crystal  symmetry  system  experiment  theory  result
MnSe  P63/mmc  -  MnSe (cubic, Fm-3m): Debye temperature 360 K  r2SCAN  transverse sound velocity vt of the polycrystalline aggregate 2.366 km s⁻¹; θD from the mean sound velocity 291.0 K
CaCdGe  P-62m  -  -  PBEsol  formation energy -0.5 eV atom⁻¹
Ta3W2C5  Immm  +1% (001) biaxial strain  -  PBE  maximum first-shell bond length around tungsten 2.239 Å; strain along the (001) plane normal -0.692 %
TiSSe  P3m1  on the lattice of HfSSe  -  HSE06  theoretical minimum direct band gap 0.947 eV